Calculated properties

tetragonal La2CrAlO6 [P4/mmm] by WC (remark: not the ground state) → magnetic moment per atom 0.3 μB per atom